{"compound": "Y2Ga2AlN5 (yttrium gallium aluminum nitride)", "space_group": "R-3m", "method": "DFT (PBEsol)", "conduction-band effective mass [m₀]": 0.33}
{"compound": "Cs2SrMnI6 (cesium strontium manganese iodide)", "space_group": "Fm-3m", "method": "DFT (PBEsol)", "conduction-band effective mass [m₀]": 1.59}
{"compound": "Mg5ZnS2Se2Te2", "space_group": "P1", "method": "r2SCAN+D4", "conduction-band effective mass [m₀]": 0.23}
{"compound": "ordered Mg0.5Zn0.5Ge0.5Si0.5P2", "space_group": "I-4", "method": "DFT (PBEsol)", "conduction-band effective mass [m₀]": 0.45}
{"compound": "LiMg2NS", "space_group": "P4/mmm", "method": "DFT (r2SCAN)", "conduction-band effective mass [m₀]": 0.23}
{"compound": "Mg3Al2Se6 (magnesium aluminum selenide)", "space_group": "R3", "method": "BLYP", "conduction-band effective mass [m₀]": 0.25}
{"compound": "Sc2InAlN4", "space_group": "P4mm", "method": "BEEF-vdW", "conduction-band effective mass [m₀]": 0.30}
{"compound": "IrGaS", "space_group": "Pmn21", "method": "mBJ", "conduction-band effective mass [m₀]": 0.64}
{"compound": "AsO2SbY2Zn2", "space_group": "P4mm", "method": "DFT (PBEsol)", "conduction-band effective mass [m₀]": 1.11}
{"compound": "Ag5AsBa2SSe5", "space_group": "Cm", "method": "r2SCAN+rVV10", "conduction-band effective mass [m₀]": 0.51}
{"compound": "SrCa3O4", "space_group": "P-43m", "method": "DFT (r2SCAN)", "conduction-band effective mass [m₀]": 0.43}
{"compound": "Pb3Bi2S6", "space_group": "R-3m", "method": "r2SCAN+rVV10", "conduction-band effective mass [m₀]": 0.27}
{"compound": "ordered Mg0.25Cd0.25Zn0.5O", "space_group": "R3m", "method": "hybrid DFT (HSE06)", "conduction-band effective mass [m₀]": 0.28}
{"compound": "ordered Al0.25Ga0.75OF", "space_group": "P3m1", "method": "HSE06+D3(BJ)", "conduction-band effective mass [m₀]": 0.36}
{"compound": "K4CdN2 (potassium cadmium nitride)", "space_group": "R-3m", "method": "rMS-RPBEl", "conduction-band effective mass [m₀]": 0.37}
{"compound": "HfTi2O6 (hafnium titanium oxide)", "space_group": "Cm", "method": "r2SCAN+rVV10", "remark": "doubtful", "conduction-band effective mass [m₀]": 1.72}
{"compound": "Cd2PbS2Se2", "space_group": "Fmm2", "method": "DFT (PBEsol)", "remark": "doubtful: the gap is so narrow that the bands may be inverted", "conduction-band effective mass [m₀]": 0.06}
{"compound": "BeMg3Te4", "space_group": "Cm", "method": "AM05", "conduction-band effective mass [m₀]": 0.19}
{"compound": "NaLa2TaO6", "space_group": "R3", "method": "DFT (PBEsol)", "remark": "doubtful", "conduction-band effective mass [m₀]": 2.76}
{"compound": "Ag2LiRhH6 (silver lithium rhodium hydride)", "space_group": "P-3m1", "method": "r2SCAN+D3(BJ)-ATM", "conduction-band effective mass [m₀]": 0.48}
{"compound": "Rb2ThAu2Se4 (rubidium thorium gold selenide)", "space_group": "C2/m", "method": "mTASK", "conduction-band effective mass [m₀]": 0.61}
{"compound": "Br2HLu", "space_group": "P6_3/mmc", "method": "r2SCAN+D3(BJ)", "conduction-band effective mass [m₀]": 0.80}
{"compound": "ordered PbS0.5Se0.25Te0.25", "space_group": "Cm", "method": "DFT (LDA)", "remark": "doubtful: the gap is so narrow that the bands may be inverted", "conduction-band effective mass [m₀]": 0.11}
{"compound": "Na2LaBiSe4 (sodium lanthanum bismuth selenide)", "space_group": "P2/m", "method": "DFT (PBEsol)", "remark": "doubtful", "conduction-band effective mass [m₀]": 0.25}